Computed values

InSb (F-43m) with Sn on 3.12% of the In sites (4.5×10²⁰ cm⁻³), periodic array of neutral dopants, at the undoped r2SCAN+rVV10 lattice, no spin-orbit coupling
functional: r2SCAN
remark: the same calculation in HSE06 missed its lab check; the sampled k-points may miss some valleys
electron conductivity effective mass: 0.178 m_0
plasma energy E$_p$ without background dielectric screening: 1.87 eV

2H-stacked WSe$_2$ (P63/mmc) in which chlorine substitutes for 1.56% of the selenium atoms (impurity density 5.0×10²⁰ cm⁻³), bulk layered crystal, periodic array of neutral dopants, at the undoped r2SCAN+rVV10 lattice, no spin-orbit coupling
functional: LAK on r²SCAN+rVV10 geometries
remark: the same calculation in HSE06 missed its lab check; the mass is rough, as the band is strongly mixed
electron conductivity effective mass: 0.615 m_0
plasma energy E$_p$ without background dielectric screening: 1.06 eV

MgZnO$_2$:Si (Pmc2₁, No. 26) with Si substituting for 3.12% of the Mg (6.6×10²⁰ cm⁻³), ordered alloy, periodic array of neutral dopants, at the undoped r2SCAN lattice, no spin-orbit coupling
functional: LAK on r²SCAN geometries
remark: the same calculation in HSE06 missed its lab check
electron conductivity effective mass: 0.505 m_0
plasma energy E$_p$ without background dielectric screening: 1.90 eV

InGaZnO4 (R3m) with B on 25% of the Zn sites (3.1×10²¹ cm⁻³), crystal with Ga and Zn in separate layers, periodic array of neutral dopants, at the undoped r2SCAN lattice, site symmetry m, no spin-orbit coupling
functional: TASK on r²SCAN geometries
remark: the same calculation in HSE06 missed its lab check; the host is distorted throughout the cell; another form is close in energy, and other methods may prefer it
electron conductivity effective mass: 0.680 m_0
plasma energy E$_p$ without background dielectric screening: 2.49 eV

MgZnO$_2$ in space group Pmc2₁ doped to 2.6×10²¹ cm⁻³ with In on the Zn sublattice (12.5% of sites), ordered alloy, periodic array of neutral dopants, at the undoped r2SCAN lattice, no spin-orbit coupling
functional: LAK on r²SCAN geometries
remark: the same calculation in HSE06 missed its lab check
electron conductivity effective mass: 0.618 m_0
plasma energy E$_p$ without background dielectric screening: 2.43 eV

F-43m GaSb host with selenium incorporated at 3.12% of the antimony lattice positions (5.5×10²⁰ cm⁻³), periodic array of neutral dopants, at the undoped r2SCAN+rVV10 lattice, no spin-orbit coupling
functional: LAK on r²SCAN geometries
remark: the same calculation in HSE06 missed its lab check; the mass is rough, as the band is strongly mixed; the sampled k-points may miss some valleys
electron conductivity effective mass: 0.203 m_0
plasma energy E$_p$ without background dielectric screening: 1.93 eV

F-43m InSb host with sulfur incorporated at 6.25% of the antimony lattice positions (9.0×10²⁰ cm⁻³), periodic array of neutral dopants, at the undoped r2SCAN+rVV10 lattice, no spin-orbit coupling
functional: HSE06 on r²SCAN geometries
remark: this method missed its lab check; the mass is rough, as the band is strongly mixed; the sampled k-points may miss some valleys
electron conductivity effective mass: 0.219 m_0
plasma energy E$_p$ without background dielectric screening: 2.38 eV